DFT results

With r2SCAN meta-GGA, we obtain for Ti at the coincidence boundary between W (001) and TiN (001) (most stable site, one solute atom per 0.80 nm², matched at 8:9 surface cells, rotated by 45°, TiN strained by -0.2% and -0.2%) (remark: an idealized interface, with no sites tried inside the TiN) a shortest Ti-N distance from the solute of 2.39 angstrom, a d$_{min}$(Ti-Ti) at the solute of 2.57 angstrom, a shortest Ti-W distance from the solute of 2.75 angstrom, a net Bader charge of the Ti solute of 1.15 e, a Hirshfeld magnetic moment on the Ti solute atom of 0.00 Bohr magnetons and a titanium solute atomic volume from Voronoi analysis of 15.7 Å3.